DFT results

La3Sc2Ga3O12 in Ia-3d by r2SCAN + SOC -> VB spin splitting 0.00 meV, valence-band spin-splitting strength αv 0.00 eV Å, conduction-band spin splitting 0.00 meV, conduction band spin splitting parameter αc 0.00 eV Å
Cs2BaCu2Cl6 in C2/m by r2SCAN + SOC -> VB spin splitting 0.00 meV, valence-band spin-splitting strength αv 0.00 eV Å, conduction-band spin splitting 0.00 meV, conduction band spin splitting parameter αc 0.00 eV Å
SrBiO3 in R3 by r2SCAN + SOC -> VB spin splitting 4 meV, conduction-band spin splitting 6 meV, conduction band spin splitting parameter αc 0.07 eV Å
Cs3Ca2SnCl9 in P-3m1 by r2SCAN + SOC -> VB spin splitting 0.00 meV, valence-band spin-splitting strength αv 0.00 eV Å, split-off gap in the conduction band 0.37 eV, conduction-band spin splitting 0.00 meV, conduction band spin splitting parameter αc 0.00 eV Å
Zr2AtCl5 in Amm2 by r2SCAN + SOC -> VB spin splitting 7 meV, valence-band spin-splitting strength αv 0.66 eV Å, conduction-band spin splitting 1 meV
Tl2PbHgCl6 in R3 by r2SCAN + SOC -> VB spin splitting 1 meV, valence-band spin-splitting strength αv 0.06 eV Å, conduction-band spin splitting 0.00 meV, conduction band spin splitting parameter αc 0.17 eV Å
SrAg2SiF8 in P2/m by r2SCAN + SOC -> VB spin splitting 0.00 meV, valence-band spin-splitting strength αv 0.00 eV Å, conduction-band spin splitting 0.00 meV, conduction band spin splitting parameter αc 0.00 eV Å
C9H9BrO in P21/c by r2SCAN + SOC -> VB spin splitting 0.00 meV, valence-band spin-splitting strength αv 0.00 eV Å, conduction-band spin splitting 0.00 meV, conduction band spin splitting parameter αc 0.00 eV Å
SrSn5Se6 in C2/m by r2SCAN + SOC -> VB spin splitting 0.00 meV, valence-band spin-splitting strength αv 0.00 eV Å, conduction-band spin splitting 0.00 meV, conduction band spin splitting parameter αc 0.00 eV Å
LaAg2BiS4 in P2/m by r2SCAN + SOC -> VB spin splitting 0.00 meV, valence-band spin-splitting strength αv 0.00 eV Å, conduction-band spin splitting 0.00 meV, conduction band spin splitting parameter αc 0.00 eV Å
YSc2NpO8 in Cmmm by r2SCAN + SOC -> VB spin splitting 0.00 meV, valence-band spin-splitting strength αv 0.00 eV Å, conduction-band spin splitting 0.00 meV, conduction band spin splitting parameter αc 0.00 eV Å
Li2SnI6 in P-31m by r2SCAN + SOC -> VB spin splitting 0.00 meV, valence-band spin-splitting strength αv 0.00 eV Å, conduction-band spin splitting 0.00 meV, conduction band spin splitting parameter αc 0.00 eV Å
C8H10N4O4S in P-1 by r2SCAN + SOC -> VB spin splitting 0.00 meV, valence-band spin-splitting strength αv 0.00 eV Å, conduction-band spin splitting 0.00 meV, conduction band spin splitting parameter αc 0.00 eV Å
BaGa2Se2S2 in Cccm by r2SCAN + SOC -> VB spin splitting 0.00 meV, valence-band spin-splitting strength αv 0.00 eV Å, conduction-band spin splitting 0.00 meV, conduction band spin splitting parameter αc 0.00 eV Å
KTlCrO4 in Cmcm by r2SCAN + SOC -> VB spin splitting 0.00 meV, valence-band spin-splitting strength αv 0.00 eV Å, conduction-band spin splitting 0.00 meV, conduction band spin splitting parameter αc 0.00 eV Å
TlInCr2O8 in C2/m by r2SCAN + SOC -> VB spin splitting 0.00 meV, valence-band spin-splitting strength αv 0.00 eV Å, conduction-band spin splitting 0.00 meV, conduction band spin splitting parameter αc 0.00 eV Å